Calculated properties

When Bi3 Ni2 in P$\bar{3}$m1, trigonal (same cell size and shape as Ni$_{2}$In$_{3}$) is calculated with PBEsol, the computed E$_{g}$ is 0.00 eV.